Simulation summary

orthorhombic MgP2 (space group No. 33) by r²SCAN -> mean force-constant self-term for Mg 96 N/m, mean force-constant self-term for P 187 N/m
tetragonal BiCa2Sr2SbO (space group No. 107) by r²SCAN+rVV10 -> mean force-constant self-term for Sr 64 N/m, mean force-constant self-term for Ca 93 N/m, mean force-constant self-term for Bi 80 N/m, mean force-constant self-term for Sb 81 N/m, mean force-constant self-term for O 82 N/m
Hf2ZrN4 (space group Cmcm) by r²SCAN -> mean force-constant self-term for Hf 305 N/m, mean force-constant self-term for Zr 252 N/m, mean force-constant self-term for N 227 N/m
hexagonal Ru3Ba4NaO12 (space group No. 186) by r²SCAN -> mean force-constant self-term for Na 101 N/m, mean force-constant self-term for Ba 81 N/m, mean force-constant self-term for Ru 556 N/m, mean force-constant self-term for O 180 N/m
orthorhombic CsEuBr3 (cesium europium bromide) (space group No. 62) by r²SCAN+rVV10 -> mean force-constant self-term for Cs 21 N/m, mean force-constant self-term for Eu 86 N/m, mean force-constant self-term for Br 41 N/m
rhombohedral LaNaSe2 (space group No. 166) by r²SCAN+rVV10 -> mean force-constant self-term for Na 26 N/m, mean force-constant self-term for La 120 N/m, mean force-constant self-term for Se 76 N/m
AuInS2 (space group R-3m) by r²SCAN -> mean force-constant self-term for Au 120 N/m, mean force-constant self-term for In 123 N/m, mean force-constant self-term for S 160 N/m
In7GeIrO8 (space group F-43m) by r²SCAN -> mean force-constant self-term for In 181 N/m, mean force-constant self-term for Ge 503 N/m, mean force-constant self-term for Ir 376 N/m, mean force-constant self-term for O 175 N/m
orthorhombic ScCoCsSe3 (space group No. 63) by r²SCAN+rVV10 -> mean force-constant self-term for Cs 32 N/m, mean force-constant self-term for Co 132 N/m, mean force-constant self-term for Sc 102 N/m, mean force-constant self-term for Se 108 N/m
tetragonal SnCdTl2Te4 (space group No. 121) by r²SCAN+rVV10 -> mean force-constant self-term for Tl 19 N/m, mean force-constant self-term for Cd 66 N/m, mean force-constant self-term for Sn 144 N/m, mean force-constant self-term for Te 75 N/m
tetragonal SnGaCuSe4 (space group No. 82) by r²SCAN+rVV10 -> mean force-constant self-term for Cu 64 N/m, mean force-constant self-term for Ga 153 N/m, mean force-constant self-term for Sn 184 N/m, mean force-constant self-term for Se 126 N/m
monoclinic AlIn2MnS6 (space group No. 15) by r²SCAN -> mean force-constant self-term for Mn 136 N/m, mean force-constant self-term for In 153 N/m, mean force-constant self-term for Al 125 N/m, mean force-constant self-term for S 132 N/m
cubic Ni2Hg2OF6 (space group No. 227) by r²SCAN+U -> mean force-constant self-term for Hg 123 N/m, mean force-constant self-term for Ni 257 N/m, mean force-constant self-term for O 129 N/m, mean force-constant self-term for F 115 N/m
tetragonal FeIn2S4 (iron indium sulfide) (space group No. 121) by r²SCAN+rVV10 -> mean force-constant self-term for Fe 135 N/m, mean force-constant self-term for In 160 N/m, mean force-constant self-term for S 133 N/m
monoclinic FeSbTe (space group No. 14) by r²SCAN -> mean force-constant self-term for Fe 169 N/m, mean force-constant self-term for Sb 137 N/m, mean force-constant self-term for Te 147 N/m
orthorhombic HgB4O7 (mercury tetraborate) (space group No. 31) by r²SCAN -> mean force-constant self-term for Hg 85 N/m, mean force-constant self-term for B 499 N/m, mean force-constant self-term for O 419 N/m
monoclinic BiS2 (bismuth disulfide) (space group No. 12) by r²SCAN+rVV10 -> mean force-constant self-term for Bi 96 N/m, mean force-constant self-term for S 113 N/m
cubic PtBaGe (space group No. 198) by r²SCAN -> mean force-constant self-term for Ba 57 N/m, mean force-constant self-term for Pt 144 N/m, mean force-constant self-term for Ge 148 N/m
K2TiF6 (space group P-3m1) by r²SCAN -> mean force-constant self-term for K 34 N/m, mean force-constant self-term for Ti 512 N/m, mean force-constant self-term for F 122 N/m
SrGa2P2 (space group P63/mmc) by r²SCAN -> mean force-constant self-term for Sr 87 N/m, mean force-constant self-term for Ga 132 N/m, mean force-constant self-term for P 141 N/m
monoclinic BeSiAsP (space group No. 9) by r²SCAN -> mean force-constant self-term for Be 139 N/m, mean force-constant self-term for Si 244 N/m, mean force-constant self-term for As 205 N/m, mean force-constant self-term for P 219 N/m
GaCl2 (space group Pnna) by r²SCAN+rVV10 -> mean force-constant self-term for Ga 124 N/m, mean force-constant self-term for Cl 82 N/m
rhombohedral Ca3SiO5 (space group R3m) by r²SCAN -> mean force-constant self-term for Ca 140 N/m, mean force-constant self-term for Si 735 N/m, mean force-constant self-term for O 238 N/m
trigonal BaGe4O9 (barium tetragermanate) (space group No. 150) by r²SCAN -> mean force-constant self-term for Ba 78 N/m, mean force-constant self-term for Ge 539 N/m, mean force-constant self-term for O 284 N/m
triclinic CuC2NH2Br (space group No. 2) by r²SCAN+rVV10 -> mean force-constant self-term for Cu 65 N/m, mean force-constant self-term for C 811 N/m, mean force-constant self-term for N 615 N/m, mean force-constant self-term for H 230 N/m, mean force-constant self-term for Br 67 N/m
orthorhombic FeZrSi (space group No. 62) by r²SCAN -> mean force-constant self-term for Zr 199 N/m, mean force-constant self-term for Fe 146 N/m, mean force-constant self-term for Si 193 N/m
monoclinic ThTi2O6 (thorium titanate) (space group No. 12) by r²SCAN -> mean force-constant self-term for Th 277 N/m, mean force-constant self-term for Ti 344 N/m, mean force-constant self-term for O 198 N/m
Cu2V2O7 (space group Fdd2) by r²SCAN -> mean force-constant self-term for Cu 193 N/m, mean force-constant self-term for V 735 N/m, mean force-constant self-term for O 247 N/m
ε-Cu15Si4 by r²SCAN -> mean force-constant self-term for Cu 112 N/m, mean force-constant self-term for Si 140 N/m
monoclinic SnCu2F8 (space group No. 12) by r²SCAN -> mean force-constant self-term for Cu 219 N/m, mean force-constant self-term for Sn 540 N/m, mean force-constant self-term for F 133 N/m
monoclinic ordered YAgTe1.5Se0.5 (space group No. 8) by r²SCAN+rVV10 -> mean force-constant self-term for Ag 37 N/m, mean force-constant self-term for Y 98 N/m, mean force-constant self-term for Te 97 N/m, mean force-constant self-term for Se 86 N/m
tetragonal CdO (cadmium oxide) (space group No. 140) by r²SCAN -> mean force-constant self-term for Cd 144 N/m, mean force-constant self-term for O 127 N/m